Computed values

sodalite-type tetracalcium trialuminate, C$_\text{Al}$, site fraction 1/12 by MS-B86bl → theoretical largest energy gap near the Fermi level 4.328 eV, theoretical HOMO-LUMO gap 0.000 eV